PdNi$_{2}$Ga (space group P4/mmm, #123)
functional: r²SCAN
remark: doubtful: the result may have an error that comes from the set-up or the analysis
mean first-shell distance at the Ni site: 2.637 Å